formula & case & functional & remark & bond length d(O-Si) [Å] & length of the O-Hf bond to the adsorbed species [Å] \\
\hline
surface of dried amorphous SiO2, with exposed Si atoms under strain and 1.4 free OH per square nanometre & surface O atom (bonded to Si, and to Hf of the adsorbate; 0.8 Å below the adsorbate-free surface's top heavy atom) beside reacted HfCl4 (split into Cl3Hf (on O) and Cl (on Si)), coverage 0.69 per nm² & r²SCAN+rVV10 & one small patch, and a learned potential made the glass; the surface is metastable, as it has a lower form; other products may be lower & 1.63 & 1.90 \\